DFT results

[ωB97M-V/SMD//B3LYP-D4] aqueous reaction HOOCCOOH + Zn(OH)(OGa(OH)2(H2O))(H2O)2 → Ga(OH)2(OC(O)(C(O)(OH)))(H2O) + Zn(OH)2(H2O)2, undissociated molecules at 1 mol/L in pure water, no explicit solvent (remark: checked against only a few measurements): Gibbs energy of reaction at 25 °C = 40.4 kJ/mol, electronic energy of reaction = 58.7 kJ/mol